DFT results

r2SCAN with independent particles and HSE06's gap gives CaGeO3 wollastonite (gap: HSE06, wavelength: 589, thickness: 500) a polarization-dependent absorption edge shift of 0.14 eV, an absorption coefficient at 589 nm of 0.00 per μm, a theoretical maximum solar cell efficiency for a film 500 nm thick of 0.0 %, an IPA optical dielectric constant of 2.85 and an Abbe number of 51.2.
DFT-HSE06 gives Gd7Pt2Te2 (space group Imm2) a calculated band gap of 0.0 eV.
r2SCAN+U gives CaLaFeMoO6 (space group Pc) a shear modulus G of 76 GPa and a Young's modulus (Y) of 201 GPa.
DFT-r2SCAN predicts that AgReF6 (space group P42/mcm) (remark: the magnetic order is undecided) has a magnetic moment per atom of 0.0 μB/atom.
DFT-r2SCAN gives Hf2Ti3N4 (space group P-3m1) an average volume per atom of 11 Å^3/atom.
DFT-r2SCAN gives the (311) face of Pd13Te3 (space group Fd-3m) a surface energy γ of 1.2 J m⁻².
DFT-r2SCAN gives AsSe2 (space group P21) (temperature: 600, carriers: holes, doping: 19) an AMSET-calculated p-type mobility at 600 K along the axis with the second-highest mobility of 6 cm² V⁻¹ s⁻¹, a fraction of hole scattering due to polar phonons in the pure crystal at 600 K of 90 %, a 1/τ_POP (holes, pure crystal, 600 K) of 175.8 per ps, a hole mobility at p = 10¹⁹ cm⁻³ and 600 K (AMSET) of 5 cm² V⁻¹ s⁻¹, an AMSET-predicted p-type electrical conductivity at a carrier density of 10¹⁹ cm⁻³ and T = 600 K of 8 S/cm and a peak thermoelectric power factor (PF) for holes along the most favorable axis calculated with AMSET at 600 K of 9.6 μW/(cm K²).
HSE06 with independent particles, at long wavelengths predicts that Cr2Ta2O11 (space group R-3m) has a zero-frequency IPA birefringence from the HSE06 band structure of 0.022 and a HSE06 independent-particle refractive index in the long-wavelength limit of 2.11.